ferroelectric t-PbTiO3(001) (P4mm) between (001)-oriented platinum plates with no voltage across them, PbO-terminated film of 17 cation planes under -2% biaxial strain, fcc Pt electrodes coherently strained to the film, sharp interfaces, monodomain | PBEsol on r²SCAN+rVV10 geometries (remark: not checked against measurements) | out-of-plane electric field in the film (negative when opposite to the polarization) -1.7 MV/cm
orthorhombic (Pca2_1) Hf0.5Zr0.5O2(001) ferroelectric capacitor with Mo(110) electrodes at zero bias, single-domain cation-ordered film of 8 cation layers, sharp interfaces, bcc Mo electrodes strained to the film lattice, P relative to cubic fluorite | PBEsol on r²SCAN+rVV10 geometries (remark: not checked against measurements) | out-of-plane electric field in the film (negative when opposite to the polarization) -1.2 MV/cm